DFT results

Q: What does rev-vdW-DF2 on r2SCAN+rVV10 geometries give for one triplet O2 molecule in amorphous SiOCN network in which 11% of the atoms are hydrogen (simulation cell Si40O40N18C10H14) (at the bottleneck of a single glass model, ring made of 10 Si, 4 C and 6 O, centered 1.34 Å from the nearest atom of the undeformed glass, closest gas–glass pair O–H at 2.14 Å) (remark: not checked against measurements; the glass is a bond-switching model; the search can miss sites where the gas takes an electron or reacts; the barrier is only a lower bound for its path)?
A: The Ea for permeation (highest transition state on the easiest route through the glass vs. the free gas) is 0.57 eV and the overall diffusion barrier along the optimal minimum-energy path (MEP) through the glass, referenced to the lowest-energy site is 0.87 eV.

Q: What does r2SCAN+rVV10 give for one CO2 molecule in non-crystalline silicon oxycarbide containing 9 atom % C but no H (simulation cell Si42C10O64) (single-cell bottleneck in a ring containing 7 silicon and 7 oxygen atoms, center-to-nearest-atom distance 2.27 Å in the pristine glass, closest approach 2.43 Å between C and O) (remark: not checked against measurements; the glass is a bond-switching model; for the intact gas, which may also react with the glass)?
A: The Ea for permeation (highest transition state on the easiest route through the glass vs. the free gas) is 0.64 eV, the overall diffusion barrier along the optimal minimum-energy path (MEP) through the glass, referenced to the lowest-energy site is 1.17 eV and the zero-point vibrational energy correction to the permeation barrier height is 0.05 eV.

Task: estimate the r2SCAN+rVV10 result for one HCl molecule in porous organosilica glass (SiCOH) with Me/Si = 2/3 (simulation cell: Si27C18O45H54) (bottleneck of one cell, d(center–nearest atom) = 3.06 Å in the unperturbed host, guest–host d_min = 2.10 Å for H···H) (remark: not checked against measurements; the glass is a bond-switching model; a lower path may be missing; the top is approximate, as no saddle converged).
Answer: Ea for permeation (highest transition state on the easiest route through the glass vs. the free gas) -0.22 eV, overall diffusion barrier along the optimal minimum-energy path (MEP) through the glass, referenced to the lowest-energy site 0.24 eV and zero-point vibrational energy correction to the permeation barrier height 0.02 eV

Q: What does r2SCAN+rVV10 give for one He atom in amorphous SiO2 of low density (at one cell's bottleneck, centred 2.83 Å from the nearest atom of the undisturbed glass, closest contact He to O 2.85 Å) (remark: not checked against measurements; the glass is a bond-switching model; what the saddle joins is unconfirmed)?
A: The Ea for permeation (highest transition state on the easiest route through the glass vs. the free gas) is -0.02 eV, the overall diffusion barrier along the optimal minimum-energy path (MEP) through the glass, referenced to the lowest-energy site is 0.02 eV and the zero-point vibrational energy correction to the permeation barrier height is 0.01 eV.

Q: What does rev-vdW-DF2 on r2SCAN+rVV10 geometries give for one H2O molecule in hydrogenated amorphous carbon (a-C:H) with 36% H (modelled as C96H54) (at one cell's bottleneck, in a ring of 21 C atoms, centred 1.31 Å from the nearest atom of the undisturbed glass, closest contact H to C 1.73 Å) (remark: not checked against measurements; the glass is a bond-switching model; for the intact gas, which may also react with the glass)?
A: The Ea for permeation (highest transition state on the easiest route through the glass vs. the free gas) is 0.98 eV and the overall diffusion barrier along the optimal minimum-energy path (MEP) through the glass, referenced to the lowest-energy site is 1.49 eV.

Q: What does PBE0-D3(BJ) on r2SCAN+rVV10 geometries give for one He atom in amorphous SiBCN with 8% H (modelled as Si28B24N54C8H10) (at one cell's bottleneck, in a ring of 3 Si, 4 B, 1 C and 6 N atoms, centred 1.46 Å from the nearest atom of the undisturbed glass, closest contact He to H 1.74 Å) (remark: not checked against measurements; the glass is a bond-switching model)?
A: The Ea for permeation (highest transition state on the easiest route through the glass vs. the free gas) is 0.42 eV and the overall diffusion barrier along the optimal minimum-energy path (MEP) through the glass, referenced to the lowest-energy site is 0.47 eV.

Q: What does r2SCAN on r2SCAN+rVV10 geometries give for one H2 molecule in PSG with a 1:8 P:Si atomic ratio (modeled as Si32P4O74) (single-cell bottleneck in a ring containing 6 silicon and 6 oxygen atoms, center-to-nearest-atom distance 2.15 Å in the pristine glass, closest approach 2.25 Å between H and O) (remark: not checked against measurements; the glass is a bond-switching model)?
A: The Ea for permeation (highest transition state on the easiest route through the glass vs. the free gas) is 0.52 eV and the overall diffusion barrier along the optimal minimum-energy path (MEP) through the glass, referenced to the lowest-energy site is 0.57 eV.

Q: What does PBE0-D3(BJ) on r2SCAN+rVV10 geometries give for one He atom in OH-containing amorphous SiO2 (OH/Si molar ratio 1/6, cell composition Si36O75H6) (single-cell bottleneck in a ring containing 9 silicon and 9 oxygen atoms, center-to-nearest-atom distance 2.05 Å in the pristine glass, closest approach 2.33 Å between He and O) (remark: not checked against measurements; the glass is a bond-switching model)?
A: The Ea for permeation (highest transition state on the easiest route through the glass vs. the free gas) is 0.28 eV and the overall diffusion barrier along the optimal minimum-energy path (MEP) through the glass, referenced to the lowest-energy site is 0.33 eV.